DFT results

Ge1 O8 Si1 Sn1 Zr1 [#2] | rigid-ion Morse (force field) (remark: doubtful: the cell and its end members may not have kept one structure) | energy of mixing ΔE_mix (reference states: SnGe2SiO8 and Zr2SnSiO8, both in space group P-1): 1.125 meV/atom